First-principles data

| crystal | space group | system | method | softest optical mode frequency at q = 0 (negative if unstable) [cm⁻¹] |
|---|---|---|---|---|
| HfTi$_{2}$N$_{2}$ | #71 | - | PET-OMAD-S (machine-learned potential) | 161.2 |
| Sr2PdH4 | I4/mmm | - | DFT (LDA) | 98.83 |
| AgNi$_{3}$Cu$_{3}$Al | #160 | - | EAM (force field) | 80.47 |
| ScYO$_{3}$ | #148 | - | MACE-MPA-0 (machine-learned potential) | 116.2 |
| Rh$_{6}$AgCu | #12 | - | DFT-PBEsol | 118.8 |
| BaSrF2 | R-3m | - | DFT (LDA) | 74.18 |
| Ti4C2TeSe | P-6m2 | - | DFT-PBEsol | 110.6 |
| C8H7NO2 | P21 | at 0.5 GPa | PET-MAD-S 1.6+D3(BJ) (machine-learned potential) | 49.73 |